RuRhGa2 [Fm-3m] was studied in DFT (PBEsol), where its formation energy from the elements equals -0.55 eV per atom.
Within PET-OMat-S (machine-learned potential), Ag3Cu2AuIn2 [Pmm2] is found to have a formation energy from the elements of 0.09 eV per atom.
Ag2O3 [Fdd2] was studied in DFT (PBE) (remark: doubtful: it includes the strain energy of another functional's geometry), where its formation energy from the elements equals 0.11 eV per atom. Experimentally, Ag2O3 (Fdd2) has a formation enthalpy of 33.91 kJ/mol.
η-AuSn4 [Ccce] was studied in vdW-DF, where its formation energy from the elements equals 0.02 eV per atom. In experiments on AuSn4 (phase not stated), the formation enthalpy is -9.25 kcal/mol (298.15 K).
Within DFT-LDA, vacancy-ordered double perovskite Rb2TeCl6 [Fm-3m] (remark: doubtful: it includes the strain energy of another functional's geometry) is found to have a formation energy from the elements of -1.46 eV per atom. Experiment gives it a formation enthalpy of -1237 kJ/mol (single crystal, 298 K).
ordered Hf0.5Zr0.5S2 [P2/m] was studied in PBE+D3(BJ), where its formation energy from the elements equals -1.70 eV per atom.
Within WC, Cd2HgS2Se [P3m1] (remark: doubtful: it includes the strain energy of another functional's geometry) is found to have a formation energy from the elements of -0.45 eV per atom.
Within r2SCAN meta-GGA, ordered Hf0.5Zr0.5MoW [Imm2] (remark: doubtful: it includes the strain energy of another functional's geometry) is found to have a formation energy from the elements of -0.15 eV per atom.